DFT results

According to LAK on r2SCAN geometries, an In atom (bonded to 5 O; 3.64 Å from the defect) at interstitial H (charge -1; as a hydroxyl; nearest metals In at 2.4 Å, In at 2.5 Å, Zn at 2.6 Å, In at 2.7 Å and In at 2.8 Å) in amorphous In-Zn oxide (In:Zn = 2:1) (remark: such values missed their lab check, which had only other elements; a learned potential made the glass; it may ionize in a larger cell; metals trap two of the electrons, and in HSE06 such forms are almost never as stable as charge +1; includes a lasting rearrangement of the glass; the sign means little, as η is near 1) has a C_Q (e²qQ/h) of ¹¹⁵In of 110 MHz.
At the LAK on r2SCAN geometries level, an In atom (bonded to 5 O and 1 H; to 6 O without the defect; 1.92 Å from the defect) at an O vacancy holding one H (charge +1; as H on metal; the missing O was bonded to 4 In; nearest metals In at 2.0 Å, In at 2.1 Å, In at 2.2 Å, In at 2.9 Å and In at 3.5 Å) in In2O3 in the amorphous phase (remark: such values missed their lab check, which had only other elements; a learned potential made the glass) shows a C_Q (e²qQ/h) of ¹¹⁵In of -92 MHz.
According to LAK on r2SCAN geometries, an In atom (bonded to 5 O; to 6 O without the defect; 2.80 Å from the defect) at an O vacancy with one H 3.9 Å away (charge -1; as H on metal; the missing O was bonded to 1 In, 2 Ga and 1 Zn; the metals nearest to the vacant site are Zn at 1.5 Å, Ga at 1.8 Å, Ga at 2.1 Å, Zn at 2.6 Å and In at 3.6 Å) in amorphous phase of In-Ga-Zn-O with 2:3:1 cation stoichiometry (remark: such values missed their lab check, which had only other elements; a learned potential made the glass; metals trap two of the electrons, and in HSE06 such forms are almost never as stable as charge +1) has a C_Q (e²qQ/h) of ¹¹⁵In of 163 MHz.
At the LAK on r2SCAN geometries level, an In atom (bonded to 6 O at 2.09 to 2.40 Å) in indium gallium oxide (amorphous, 2 In per 1 Ga) (undefected host, quenched structure no. 6) (remark: such values missed their lab check, which had only other elements; a learned potential made the glass; the sign means little, as η is near 1) shows a C_Q (e²qQ/h) of ¹¹⁵In of 123 MHz.
At the r²SCAN level, an In atom (with a share of the trapped electrons; neighbours O at 2.12, 2.14, 2.31 and 2.56 Å; nearest metal In at 2.83 Å; 1.66 Å from the defect) at an O vacancy holding one H (charge -1; as H on metal; the missing O was bonded to 2 In and 2 Zn; nearest metals In at 1.7 Å, In at 2.0 Å, Zn at 2.3 Å, Zn at 2.9 Å and Ga at 3.6 Å) in amorphous phase of In-Ga-Zn-O with 5:1:3 cation stoichiometry (remark: such values missed their lab check, which had only other elements; a learned potential made the glass; it may ionize in a larger cell; metals trap two of the electrons, and in HSE06 such forms are almost never as stable as charge +1; the sign means little, as η is near 1) shows a C_Q (e²qQ/h) of ¹¹⁵In of 299 MHz and an EFG asymmetry parameter η of 0.83.
According to LAK on r2SCAN geometries, an In atom (bonded to 5 O at 2.07 to 2.18 Å) in amorphous In-Ga oxide (In:Ga = 1:1) (defect-free, quenched sample 8) (remark: such values missed their lab check, which had only other elements; a learned potential made the glass) has a C_Q (e²qQ/h) of ¹¹⁵In of 135 MHz.
At the r²SCAN level, an In atom (bonded to 6 O; 3.93 Å from the defect) at an O vacancy holding one H (charge -1; as H on metal; the missing O was bonded to 2 Ga and 1 Zn; nearest metals Ga at 1.5 Å, Ga at 1.5 Å, Zn at 2.1 Å, Zn at 3.5 Å and Zn at 3.6 Å) in amorphous phase of In-Ga-Zn-O with 1:4:1 cation stoichiometry (remark: such values missed their lab check, which had only other elements; a learned potential made the glass; metals trap two of the electrons, and in HSE06 such forms are almost never as stable as charge +1; the sign means little, as η is near 1) shows a C_Q (e²qQ/h) of ¹¹⁵In of -191 MHz and an EFG asymmetry parameter η of 0.99.
At the r²SCAN level, an In atom (bonded to 5 O; 3.81 Å from the defect) at interstitial H (charge -1; as a hydroxyl; nearest metals Zn at 2.3 Å, Zn at 2.4 Å, Zn at 2.5 Å, Zn at 2.5 Å and Zn at 2.5 Å) in indium zinc oxide (amorphous, 1 In per 3 Zn) (remark: such values missed their lab check, which had only other elements; a learned potential made the glass; it may ionize in a larger cell; metals trap two of the electrons, and in HSE06 such forms are almost never as stable as charge +1) shows a C_Q (e²qQ/h) of ¹¹⁵In of 173 MHz and an EFG asymmetry parameter η of 0.12.
According to r²SCAN, an In atom (bonded to 6 O; 3.17 Å from the defect) at interstitial H (charge +1; as a hydroxyl; nearest metals Zn at 2.4 Å, Zn at 2.4 Å, In at 2.7 Å, In at 2.9 Å and Ga at 3.0 Å) in amorphous phase of In-Ga-Zn-O with 3:1:1 cation stoichiometry (remark: such values missed their lab check, which had only other elements; a learned potential made the glass; the sign means little, as η is near 1) has a C_Q (e²qQ/h) of ¹¹⁵In of -103 MHz and an EFG asymmetry parameter η of 0.94.
According to LAK on r2SCAN geometries, an In atom (bonded to 5 O; 3.51 Å from the defect) at interstitial H (charge -1; as H on metal; nearest metals In at 1.9 Å, In at 2.0 Å, Zn at 2.7 Å, In at 2.9 Å and In at 3.5 Å) in indium zinc oxide (amorphous, 5 In per 1 Zn) (remark: such values missed their lab check, which had only other elements; a learned potential made the glass; usually not the lowest form at this charge; includes a lasting rearrangement of the glass; the sign means little, as η is near 1) has a C_Q (e²qQ/h) of ¹¹⁵In of -96 MHz.
At the r²SCAN level, an In atom (bonded to 5 O; 2.70 Å from the defect) at an O vacancy (charge 0; the missing O was bonded to 3 In and 1 Ga; nearest metals In at 1.8 Å, In at 2.0 Å, Ga at 2.1 Å, In at 2.7 Å and Ga at 3.7 Å) in indium gallium oxide (amorphous, 3 In per 1 Ga) (remark: such values missed their lab check, which had only other elements; a learned potential made the glass; it may ionize in a larger cell; the sign means little, as η is near 1) shows a C_Q (e²qQ/h) of ¹¹⁵In of -217 MHz and an EFG asymmetry parameter η of 0.90.
At the LAK on r2SCAN geometries level, an In atom (bonded to 6 O at 2.09 to 2.26 Å) in amorphous phase of In-Ga-Zn-O with 4:1:1 cation stoichiometry (undefected host, quenched structure no. 6) (remark: such values missed their lab check, which had only other elements; a learned potential made the glass; the sign means little, as η is near 1) shows a C_Q (e²qQ/h) of ¹¹⁵In of -139 MHz.
At the r²SCAN level, an In atom (bonded to 6 O; 3.58 Å from the defect) at an O vacancy with one H 2.1 Å away (charge -1; as H on metal; the missing O was bonded to 1 Ga and 2 Zn; the metals nearest to the vacant site are Zn at 1.4 Å, Ga at 1.6 Å, Zn at 2.8 Å, Zn at 3.4 Å and Zn at 3.6 Å) in InGaZnO4 in the amorphous phase (remark: such values missed their lab check, which had only other elements; a learned potential made the glass; metals trap two of the electrons, and in HSE06 such forms are almost never as stable as charge +1) shows a C_Q (e²qQ/h) of ¹¹⁵In of 188 MHz and an EFG asymmetry parameter η of 0.75.
At the LAK on r2SCAN geometries level, an In atom (bonded to 5 O and 1 H; to 6 O without the defect; 2.03 Å from the defect) at an O vacancy holding two H (charge +2; as one H on metal and a hydroxyl; the missing O was bonded to 3 In and 1 Zn; nearest metals In at 2.1 Å, In at 2.1 Å, Zn at 2.5 Å, In at 2.6 Å and Zn at 3.2 Å) in amorphous phase of In-Ga-Zn-O with 2:1:3 cation stoichiometry (remark: such values missed their lab check, which had only other elements; a learned potential made the glass) shows a C_Q (e²qQ/h) of ¹¹⁵In of 74 MHz.
At the r²SCAN level, an In atom (bonded to 7 O; 3.02 Å from the defect) at interstitial H (charge -1; as a hydroxyl; nearest metals Ga at 2.3 Å, Ga at 2.5 Å, In at 2.5 Å, Ga at 2.9 Å and In at 3.0 Å) in indium gallium oxide (amorphous, 1 In per 2 Ga) (remark: such values missed their lab check, which had only other elements; a learned potential made the glass; metals trap two of the electrons, and in HSE06 such forms are almost never as stable as charge +1; includes a lasting rearrangement of the glass) shows a C_Q (e²qQ/h) of ¹¹⁵In of 243 MHz and an EFG asymmetry parameter η of 0.34.
At the r²SCAN level, an In atom (bonded to 4 O and 1 H; to 5 O without the defect; 1.94 Å from the defect) at an O vacancy holding one H (charge -1; as H on metal; the missing O was bonded to 4 In; nearest metals In at 2.0 Å, In at 2.4 Å, Zn at 2.6 Å, In at 2.8 Å and In at 2.8 Å) in amorphous In-Ga-Zn oxide (In:Ga:Zn = 10:1:1) (remark: such values missed their lab check, which had only other elements; a learned potential made the glass; it may ionize in a larger cell; metals trap two of the electrons, and in HSE06 such forms are almost never as stable as charge +1; includes a lasting rearrangement of the glass) shows a C_Q (e²qQ/h) of ¹¹⁵In of 324 MHz and an EFG asymmetry parameter η of 0.06.